First-principles data

## amorphous HfO2 with 6.7 OH per nm², reaction C6H4N3* + H2O → benzotriazole + OH* at a full inhibitor layer of benzotriazole (bound by benzotriazole + OH* → C6H4N3* + H2O; 4.2 per nm²), 1.19 nm² cell, gas at 10 Pa
transition-state theory on ωB97M-V//r2SCAN+rVV10 results
remark: r2SCAN+rVV10 missed its lab check on layers' densities and losses; one patch of a glass that a learned potential made
Arrhenius activation energy of the surface reaction starting from the adsorbed state at 250 °C: 0.35 eV
log10 k_fwd (k_fwd in s⁻¹, adsorbed reactant) at 250 °C: 9.0
log10 k_r (reverse reaction, k_r in s⁻¹) at 250 °C: 12.5
Arrhenius activation energy for desorption of the gaseous product at 250 °C: 0.96 eV
lg(k_des/s⁻¹) for gaseous product desorption, T = 250 °C: 9.4
log10 of the reactive sticking probability at 250 °C: -1.3